DFT results

| Crystal | Symmetry | System | Method | Remark | Result |
|---|---|---|---|---|---|
| bare a-InGaZnO4 | - | O atom (in HO2; bonded to O, and to Zn of the surface; accepting an H bond from O) of reacted H2O2 (split into HO2 (on Zn) and H (on O)), coverage 0.86 × 10¹⁴ cm⁻² | PBEsol ΔSCF on r2SCAN+rVV10 geometries | not checked against measurements; one small patch, and a learned potential made the glass; other products may be lower; less sure, as electrons probably drifted into a level that the hole pulls down | ΔBE(O 1s) vs. O bonded to H and O in H2O2(g) -2.79 eV |
| α-quartz silicon(IV) oxide | P3221 | P–vacancy defect pair (P_{Si}–V_{O}), charge +1, atom: O with 1 P at 1.56 Å and 1 Si at 1.69 Å, 1.6 Å from the defect | HSE06 ΔSCF on r2SCAN geometries | such values missed their lab check | O 1s core-level shift relative to the perfect crystal 1.99 eV |
| amorphous InGaZnO_x (In/Ga/Zn molar ratio 1/3/6) | - | O atom (of those within 4 Å) whose 1s level changes most at an O vacancy (charge +2) | LAK ΔSCF on r2SCAN geometries | not checked against measurements; a learned potential made the glass; without the cell's charged background, about 0.2 eV higher per unit of positive charge; some sites aren't minima in HSE06; some sites include a lasting rearrangement of the glass | mean shift in O 1s core-electron binding energy (ΔCEBE) across 17 sites, measured from the oxygen average in the defect-free film 0.16 eV; lowest O 1s core-level shift among 17 sites, relative to the mean O 1s binding energy of the defect-free film -0.89 eV; Eb(O 1s, highest of 17 sites) − Eb(O 1s, defect-free film mean) 0.87 eV; average O 1s BE shift for the 3 sites with 2 Ga and 1 Zn nearest neighbors (vs. the O mean in the defect-free film) 0.26 eV; ΔEB(O 1s) relative to the O average in the defect-free film (mean of the 3 sites coordinated to 1 In, 1 Ga and 1 Zn) 0.06 eV; ΔEB(O 1s) relative to the O average in the defect-free film (mean of the 4 sites coordinated to 1 In, 1 Ga and 2 Zn) 0.41 eV |
| SiO2 on (001) silicon | - | O atom (bonded to 2 Si at 1.63 to 1.67 Å with an angle of 135°; 2.4 Å from the defect's centre; 0.4 Å into the Si from the interface) at an O vacancy (charge 0; 1.4 Å into the amorphous SiO2 from the interface) in a stack | r2SCAN ΔSCF on HSE06 geometries | atoms' shifts narrowly missed their lab check; one small model of the interface; includes this model's interface dipole | core-level shift (CLS) of O 1s from its mean binding energy inside the pristine (defect-free) amorphous SiO2 -1.46 eV |